First-principles data

We ran DFT-PBEsol on cadmium hexafluorozirconate (space group R-3) (remark: doubtful: the cell is unstable against strain in DFT) and found that its elastic constant C11 is 5.26 GPa, its elastic constant C12 is -25.13 GPa, its elastic constant C13 is -11.68 GPa, its elastic constant C33 is 9.05 GPa and its elastic constant C44 is -7.30 GPa. When Mo2Al3 intermetallic (space group I4/mmm) (in the Fe2Al3 lattice) is calculated with MACE-MPA-0 (machine-learned potential), the elastic constant C11 is 262.0 GPa, the elastic constant C12 is 317.5 GPa, the elastic constant C13 is 311.2 GPa, the elastic constant C33 is 408.8 GPa and the elastic constant C44 is 165.4 GPa.